Computed values

With DFT-r2SCAN, we obtain for Si: silicon with 1 B and 1 F added, and 3 Si removed, in charge state −1, structure 3bc032 an E − E_start of -0.03 eV.

With DFT-r2SCAN, we obtain for SiC: 4H-SiC with 3 H added and 1 Si removed, in charge state +1, structure d26e47 an E − E_start of -10.35 eV.

With PBEsol, we obtain for GaN: GaN with 1 C and 1 O added, and 1 N removed, in charge state +2, structure 530d2c an E − E_start of -3.36 eV.

Calculations on HfO2: polar orthorhombic HfO2 with 3 Si and 1 H added, and 3 Hf removed, in charge state −1, structure bd13cf with PBEsol yield an E − E_start of -1.78 eV.

With PBEsol, we obtain for SiO2: α-quartz with 2 C and 1 N added, and 2 O removed, in charge state +1, structure 80dac9 an E − E_start of -0.02 eV.

With DFT-r2SCAN, we obtain for TiN: the TiN(001) surface with 1 Al and 2 H added, structure ab9d4a an E − E_start of -1.38 eV.

With PBEsol, we obtain for MgO: MgO with 2 B and 1 C added, and 1 Mg removed, in charge state −2, structure 0e812d an E − E_start of -2.06 eV.

Calculations on MoTe2: monolayer MoTe2 with 1 N, 1 O and 1 H added, and 1 Mo removed, structure 897146 with PBEsol yield an E − E_start of 0.03 eV.